crystal & symmetry & case & functional & remark & result \\
\hline
SiO$_2$/strained-Si$_{0.75}$Ge$_{0.25}$(110) (in-plane lattice constant of Si) & - & Si atom (bonded to 1 O at 1.88 Å and 3 Si at 2.33 to 2.37 Å; 2.5 Å from the defect's centre; 0.7 Å into the Si0.75Ge0.25 from the interface) at interstitial H (charge +1; 1.3 Å into the amorphous SiO2 from the interface) in a stack & PBEsol ΔSCF on HSE06 geometries & atoms' shifts narrowly missed their lab check; one small model of the interface; the frozen core made Si's shifts 12% too large in test molecules & Si 2p chemical shift relative to the same atom in the absence of the defect 0.57 eV; ΔE$_B$^initial(Si 2p) vs. the same atom without the defect 0.89 eV; Si 2p chemical shift due to final-state effects, relative to the same atom in the defect-free system -0.32 eV \\
diamond cubic Si & Fd$\bar{3}$m & pair made of a substitutional aluminum impurity and a substitutional selenium impurity, charge +1, atom: Si with 3 Si at 2.35 to 2.36 Å and 1 Se at 2.48 Å, 2.5 Å from the defect & r2SCAN ΔSCF & such values missed their lab check; one k-point can split like atoms by about 0.3 eV; the frozen core may make Si's shifts 10 to 20% too large & Si 2p core-level binding energy shift from the defect-free crystal 1.17 eV; initial-state contribution to the Si 2p core-level shift relative to the perfect crystal 1.23 eV; final-state term of the Si 2p CLS (referenced to the defect-free bulk) -0.06 eV \\
SiO$_2$/Si(110) interface & - & Si atom (bonded to 3 O at 1.61 to 1.64 Å and 1 Si at 2.38 Å; 1.1 Å from the defect's centre; 4.1 Å into the amorphous SiO2 from the interface) at an O vacancy (charge 0; 4.7 Å into the amorphous SiO2 from the interface) in a stack & r2SCAN ΔSCF on HSE06 geometries & atoms' shifts narrowly missed their lab check; one small model of the interface; the frozen core made Si's shifts 12% too large in test molecules & Si 2p chemical shift relative to the same atom in the absence of the defect -0.71 eV \\
Si$_4$O$_5$N$_2$/Si(001) interface & - & Si atom (bonded to 4 O at 1.62 to 1.63 Å; 1.8 Å from the defect's centre; 4.2 Å into the amorphous Si4O5N2 from the interface) at an N vacancy (charge -1; 3.0 Å into the amorphous Si4O5N2 from the interface) in a stack & PBEsol ΔSCF on HSE06 geometries & atoms' shifts narrowly missed their lab check; one small model of the interface; atoms move off their sites; the frozen core made Si's shifts 12% too large in test molecules; includes this model's interface dipole & Si 2p core-level binding-energy shift ΔE$_B$ from the average peak position inside the pristine silicon 3.09 eV; Si 2p initial-state shift with respect to the average binding energy in the interior of the silicon without the defect 1.01 eV; final-state shift ΔE$_{FS}$(Si 2p) from the mean line inside defect-free Si 2.08 eV \\
SiO2 on relaxed Si0.5Ge0.5(001) & - & Si atom (bonded to 4 O at 1.61 to 1.64 Å; 1.4 Å into the amorphous SiO2 from the interface) in a stack & HSE06 ΔSCF & atoms' shifts narrowly missed their lab check; one small model of the interface; the alloy is an ordered stand-in; the frozen core made Si's shifts 12% too large in test molecules; includes this model's interface dipole & ΔBE(Si 2p) vs. the Si$_{0.5}$Ge$_{0.5}$ interior mean 3.43 eV \\
zircon (ZrSiO$_4$) & - & hydrogen interstitial, charge -1, atom: Si with 1 H at 1.61 Å and 4 O at 1.66 to 1.71 Å, 1.6 Å from the defect & HSE06 ΔSCF on r2SCAN geometries & such values missed their lab check; the frozen core may make Si's shifts 10 to 20% too large & Si 2p core-level binding energy shift from the defect-free crystal -0.60 eV \\
ordered Hf$_{0.5}$Zr$_{0.5}$O$_2$ & Pc & pair made of a fluorine atom occupying an oxygen lattice site and a silicon atom occupying a hafnium lattice site, polar orthorhombic phase, Hf and Zr in alternate (001) planes, charge -1, on the O site with 2 Hf at 2.13 to 2.25 Å and 2 Zr at 2.13 to 2.26 Å, atom: Si with 3 O at 1.73 to 1.80 Å, part of the defect & PBEsol ΔSCF on r2SCAN geometries & such values missed their lab check; the frozen core may make Si's shifts 10 to 20% too large & ΔE$_B$(Si 2p) relative to Si_Hf (q = 0) -2.52 eV \\
Si3N4 on Si(001) & - & Si atom (bonded to 4 Si at 2.39 to 2.61 Å; 2.4 Å from the defect's centre; 2.3 Å into the Si from the interface) at a Si vacancy with added 2 H (charge 0; 4.3 Å into the Si from the interface) in a stack & r2SCAN ΔSCF on HSE06 geometries & atoms' shifts narrowly missed their lab check; one small model of the interface; the frozen core made Si's shifts 12% too large in test molecules & Si 2p core-level binding-energy shift ΔE$_B$ from the average peak position inside the pristine silicon 0.07 eV \\